| Formula | Space group | System | Method | Result | observed |
|---|---|---|---|---|---|
| Rb2SiF6 | #225 | +1% [111] uniaxial strain | PET-MAD-S 1.6 (machine-learned potential) | energy difference ΔE with respect to the unstrained lattice 0.143 meV atom⁻¹; uniaxial stress (tension positive) 0.281 GPa | - |
| Al3NAs2 | #156 | - | PET-MAD-S 1.6 (machine-learned potential) | V/N 18.4 A^3/atom | - |
| Zn2SeTe | #156 | - | PBE+D3 | lowest zone-centre optic mode frequency (negative when imaginary) 38.32 cm^-1 | - |
| CuInSn2O6 | #25 | - | HSE03 | magnetic moment 0.01 μB/atom | - |
| LiScO2 | P41212 | - | optB88-vdW | ΔEf -3.20 eV atom⁻¹ | - |
| SiSn | #186 | - | GFN1-xTB (tight binding) | energy relative to the Amm2 phase 454.1 meV atom⁻¹ | - |
| wurtzite AlSb | P63mc | -2.25% uniaxial strain along [0001], other dimensions held | GW (G₀W₀@PBE) | theoretical lowest direct bandgap 1.410 eV | unstrained AlSb (zincblende, F-43m): smallest direct gap = 2.3 eV (0 K, at zone centre) |
| BeCdSeTe | R3m | - | PBE | density of states N(E) averaged over approximately EF ± 0.2 eV 0.300 states/eV per atom; Fermi velocity averaged over the Fermi surface 5.377 10⁵ m/s | - |
| RuCoNiSi6 | #156 | - | vdW-DF-C09 | V/N 13.7 A^3/atom | - |
| Mn2GaAlSn2 | #99 | - | PBEsol | magnetic moment 0.70 μB/atom | - |
| MnCoB2 | #31 | - | LDA | density of states N(E) averaged over approximately EF ± 0.2 eV 0.572 states/eV per atom; spin polarization ratio near the Fermi energy -42.03 %; maximum local spin moment 1.467 Bohr magnetons | - |
| MnCo | #221 | - | LDA | Debye temperature derived from elastic moduli 545.2 K | - |